Calculated properties

compound	space group	system	measured	functional	remark	net spin moment [μB/atom]
YCoS3	Pm-3m	-	-	DFT (r2SCAN)	doubtful	0.27
Cu2Co	I4/mmm, tetragonal	+1% biaxial strain in the (110) plane	-	WC	-	0.53
MnHgTe2	Cm, monoclinic	on the lattice of CdMnTe2	-	DFT (PBE)	-	0.00
FeLiH4	Cmmm, orthorhombic	-	-	DFT (PBE)	-	0.28
MnRuGd2O6	Fm-3m, cubic	-	-	HSE03	-	1.73
InCo4Fe2Sb	R-3m, rhombohedral	+6.75% shear strain between [11-20] and [1-100]	-	DFT (PBE)	-	1.40
V2Ag2Na3F13	C2/m, monoclinic	-	-	PBE+U	-	0.10
γ-FeTiH2	Cmmm, orthorhombic	started as P2/m	-	DFT (r2SCAN)	not the ground state	0.35
CsGdCdSe3	Cmcm	-	-	PBE+U	-	0.00
CuAu-type PtNi	-	-	PtNi (disordered, Fm-3m): saturation moment per atom = 0.25 μB (disordered, vibrating sample magnetometer)	SCAN	-	0.64
Ni5Pd4Fe2Mn	Pmm2, orthorhombic	-	-	LDA (VWN)	-	1.17
NiFeMn	Cm, monoclinic	-	-	vdW-DF	-	0.00